HSE run on Co2PdSe4 (P1, triclinic), Cm site ordering finished: average DOS within approximately ±0.4 eV of the Fermi level = 0.274 states/eV per atom
PET-MAD-S 1.6 (machine-learned potential) run on InMgRu (Amm2, orthorhombic) finished: formation enthalpy = -0.1 eV atom⁻¹
HSE run on LiNbO6Sc2 (R3, rhombohedral) finished: length of lattice vector a = 5.278 Å, cell length c = 14.43 Å, mass density = 4.090 g cm⁻³, average nearest-neighbor distance ⟨dNN⟩ = 1.978 Å
SG4 run on Nb5Ti4 (P-3m1, trigonal) finished: average DOS within approximately ±0.2 eV of the Fermi level = 1.890 states/eV per atom
SevenNet-0 (machine-learned potential) run on Au4S4Zr (I-42m, tetragonal) (remark: without LO-TO splitting) finished: highest optical phonon frequency at Γ = 294 cm-1
GGA-PBEsol run on HgCd3S2Se2 (R3m) finished: formation enthalpy = -0.5 eV atom⁻¹
TPSS run on AsBi2ClSe (I-4m2, tetragonal), 2 GPa finished: average DOS within approximately ±0.2 eV of the Fermi level = 0.103 states/eV per atom
r²SCAN run on Al4Mo2NbPt2 (C222, orthorhombic), 4 GPa finished: average volume per atom = 15 Å³/atom